Calculated properties

transition-state theory on r2SCAN+rVV10 gives trimethylgallium adsorbed on a full inhibitor layer of aniline (bound by aniline + OH* → C6H6N* + H2O; 4.5 per nm²) on amorphous Al2O3 with 7.2 OH per nm² (1.11 nm² cell) (remark: not checked against measurements; one patch of a glass that a learned potential made; the slab has a lower form; with estimated vibrations) a log10 of the rate constant of molecular desorption in s⁻¹ (150 °C) of 12.4. transition-state theory on r2SCAN+rVV10 gives tetrakis(dimethylamido)hafnium adsorbed on a full inhibitor layer of butylamine (bound by BuNH2 + OH* → C4H10N* + H2O; 4.2 per nm²) on a-HfO2 slab with 6.7 surface OH per nm² (1.19 nm² cell) (remark: not checked against measurements; one patch of a glass that a learned potential made; with estimated vibrations) a log10 of the rate constant of molecular desorption in s⁻¹ (150 °C) of 11.6. transition-state theory on r2SCAN+rVV10 gives tricarbonyl(cycloheptatriene)molybdenum adsorbed on a full inhibitor layer of butylphosphonic acid (bound by BuPO3H2 → PC4H10O3* + ½ H2; 5.9 per nm²), less one molecule per cell, on clean molybdenum (110) surface (1.54 nm² cell) (remark: not checked against measurements; the reference layer relaxed to a lower form; with estimated vibrations) a log10 of the rate constant of molecular desorption in s⁻¹ (150 °C) of 12.4. transition-state theory on HSE06-D3(BJ)//r2SCAN+rVV10 gives SiH4 adsorbed on H–Si(110) (every top-layer Si singly H-terminated) (1.25 nm² cell) (remark: not checked against measurements) a log10 of the rate constant of molecular desorption in s⁻¹ (150 °C) of 12.2, a log10 of the rate constant of molecular desorption in s⁻¹ (250 °C) of 12.4, a log10 of the rate constant of molecular desorption in s⁻¹ (350 °C) of 12.6 and a log10 of the rate constant of molecular desorption in s⁻¹ (450 °C) of 12.7. transition-state theory on optB88-vdW//r2SCAN+rVV10 gives Mo(CO)6 adsorbed on a full inhibitor layer of benzenethiol (bound by PhSH → C6H5* + S* + ½ H2; 2.0 per nm²), less one molecule per cell, on bare W(110) (1.48 nm² cell) (remark: not checked against measurements; with estimated vibrations) a log10 of the rate constant of molecular desorption in s⁻¹ (150 °C) of 11.2 and a log10 of the rate constant of molecular desorption in s⁻¹ (250 °C) of 12.9. transition-state theory on optB88-vdW//r2SCAN+rVV10 predicts that (cyclopentadienyl)tris(dimethylamido)hafnium adsorbed on a full inhibitor layer of benzotriazole (bound by benzotriazole → C6H4N3* + ½ H2; 4.7 per nm²) on clean copper (111) surface (1.48 nm² cell) (remark: not checked against measurements; with estimated vibrations) has a log10 of the rate constant of molecular desorption in s⁻¹ (150 °C) of 10.6 and a log10 of the rate constant of molecular desorption in s⁻¹ (250 °C) of 12.2. transition-state theory on r2SCAN+rVV10 predicts that bis(ethylcyclopentadienyl)ruthenium adsorbed on a full inhibitor layer of acetylacetone (enol) (bound by Hacac → C5H7O2* + ½ H2; 3.4 per nm²) on clean TiN(100) (1.78 nm² cell) (remark: not checked against measurements; its electronic state is in doubt; with estimated vibrations) has a log10 of the rate constant of molecular desorption in s⁻¹ (150 °C) of 12.2. transition-state theory on optB88-vdW//r2SCAN+rVV10 predicts that SiH2Cl2 adsorbed on dimerized (100) face of Si0.5Ge0.5 (2×1 reconstruction, every dimer atom singly H-terminated) (1.22 nm² cell) (remark: not checked against measurements; one random arrangement of the alloy) has a log10 of the rate constant of molecular desorption in s⁻¹ (150 °C) of 12.3 and a log10 of the rate constant of molecular desorption in s⁻¹ (250 °C) of 12.9. transition-state theory on HSE06-D3(BJ)//r2SCAN+rVV10 predicts that tetrakis(dimethylamido)hafnium adsorbed on a full inhibitor layer of butanethiol (bound by BuSH + OH* → C4H9S* + H2O; 5.2 per nm²) on a-InGaZnO4 slab with 6.9 surface OH per nm² (1.16 nm² cell) (remark: not checked against measurements; one patch of a glass that a learned potential made; the slab has a lower form; with estimated vibrations) has a log10 of the rate constant of molecular desorption in s⁻¹ (150 °C) of 11.7. transition-state theory on ωB97M-V//r2SCAN+rVV10 predicts that bis(ethylcyclopentadienyl)ruthenium adsorbed on a full inhibitor layer of bis(dimethylamino)dimethylsilane (bound by SiMe2(NMe2)2 + H* → SiC4H12N* + C2H7N; 2.3 per nm²) on hydroxylated (-111) surface of monoclinic ZrO2, with 4.5 bridging OH groups per nm² (1.33 nm² cell) (remark: not checked against measurements; the reference layer relaxed to a lower form; with estimated vibrations) has a log10 of the rate constant of molecular desorption in s⁻¹ (150 °C) of 11.6 and a log10 of the rate constant of molecular desorption in s⁻¹ (250 °C) of 12.9. transition-state theory on optB88-vdW//r2SCAN+rVV10 predicts that HfCl4 adsorbed on a full inhibitor layer of butanethiol (bound by BuSH → C4H9S* + ½ H2; 5.4 per nm²), less one molecule per cell, on bare Pt(111) (1.67 nm² cell) (remark: not checked against measurements; with estimated vibrations) has a log10 of the rate constant of molecular desorption in s⁻¹ (150 °C) of 11.3, a log10 of the rate constant of molecular desorption in s⁻¹ (250 °C) of 12.3 and a log10 of the rate constant of molecular desorption in s⁻¹ (350 °C) of 13.0. transition-state theory on rev-vdW-DF2//r2SCAN+rVV10 gives bis(tert-butylimido)bis(dimethylamido)molybdenum adsorbed on a full inhibitor layer of acetic acid (bound by AcOH + OH* → C2H3O2* + H2O; 3.4 per nm²) on amorphous SiO2 with 4.1 OH per nm² (1.45 nm² cell) (remark: not checked against measurements; one patch of a glass that a learned potential made; the slab has a lower form; with estimated vibrations) a log10 of the rate constant of molecular desorption in s⁻¹ (150 °C) of 11.8.